Simulation summary

When a-In-Mg-Zn-O (In:Mg:Zn = 3:1:2) containing an H_i defect (mean over sites) is calculated with DD-PBE0 (remark: a learned potential made the glass; leaves out levels buried in the valence band, so may be too shallow), the E_KS(H, occupied) − E_C at charge state -1 is -2.53 eV.

We ran DD-PBE0 on interstitial H in amorphous In-Ga-Sn-Zn oxide (In:Ga:Sn:Zn = 2:1:1:2) (mean over sites) (remark: a learned potential made the glass; leaves out levels buried in the valence band, so may be too shallow) and found that its E_KS(H, occupied) − E_C at charge state -1 is -2.66 eV.